First-principles data

tetragonal Ga2SiSe (I-42d, no. 122), (100) biaxial strain, ε = +1%; r²SCAN; computed minimum direct band gap: 1.368 eV
rhombohedral CdGaAsS (R3m, no. 160), (0001) biaxial strain, ε = -1%; HSE06; computed minimum direct band gap: 1.460 eV
trigonal Ga3Al3P2As4 (P3m1, no. 156); revM06; computed minimum direct band gap: 3.294 eV
trigonal Zn2Hg2SeTe3 (P3m1, no. 156), (10-10) biaxial strain, ε = -2.4%; HISS; computed minimum direct band gap: 0.641 eV; strain energy: 10.16 meV atom⁻¹; average in-plane stress (tensile positive): -2.248 GPa
InGa4P2Sb3 (R3m); MVS; computed minimum direct band gap: 0.363 eV
tetragonal LiTaN2 (I-42d, no. 122), lattice fixed to that of LiVN2; DSH; computed minimum direct band gap: 4.117 eV
orthorhombic Rb2P2SO5 (Imm2, no. 44), lattice fixed to that of Cs2P2SO5; HISS; computed minimum direct band gap: 6.121 eV
NaMgAs (F-43m), on the lattice of NaMgSb; rSCAN; computed minimum direct band gap: 0.606 eV